First-principles data

r²SCAN run on GeIrLi₄O₆ (C2, No. 5) finished: electron effective mass m* = 16.00 m_0
r2SCAN+rVV10 run on BrNTl (P2₁/c, No. 14) finished: electron effective mass m* = 1.20 m_0
r2SCAN+rVV10 run on C₁₀H₁₂N₆O₂ (P2₁/c, No. 14) finished: electron effective mass m* = 5.40 m_0
r2SCAN+U+rVV10 run on Na2CrBr4 (C2/m) finished: electron effective mass m* = 3.40 m_0
r2SCAN+rVV10 run on Cl₆NaSbTl₂ (P2₁/c, No. 14) finished: electron effective mass m* = 1.00 m_0
r²SCAN run on F₆ReSr (Fm3̄m, No. 225) finished: electron effective mass m* = 6.40 m_0
r2SCAN+rVV10 run on cadmium telluromolybdate (CdMoTeO₆) (P4̄2₁m, No. 113) finished: electron effective mass m* = 1.60 m_0
r2SCAN+U run on FeMn₂O₁₂P₃ (C2/c, No. 15) finished: electron effective mass m* = 5.60 m_0
r²SCAN run on y-yttrium disilicate finished: electron effective mass m* = 0.51 m_0
r2SCAN+rVV10 run on Ag₂Cl₆HgNa₂ (C2/m, No. 12) finished: electron effective mass m* = 0.54 m_0
r²SCAN run on KNbNd₂O₆ (C2/m, No. 12) finished: electron effective mass m* = 1.70 m_0
r2SCAN+rVV10 run on RbNa2CuS2 (I4/mmm) finished: electron effective mass m* = 0.40 m_0